Task: estimate the HSE06 ΔSCF result for a Si atom (bonded to 1 H at 1.51 Å and 3 Si at 2.35 Å; bonded to the added H; 5.0 Å into the Si from the interface) at a Si vacancy with added 3 H (charge -1; 3.3 Å into the Si from the interface) in a stack of SiO2 on Si(001) (model 3) (remark: atoms' shifts narrowly missed their lab check; one small model of the interface; the frozen core made Si's shifts 12% too large in test molecules).
Answer: Si 2p XPS chemical shift from the mean binding energy inside the defect-free silicon -0.49 eV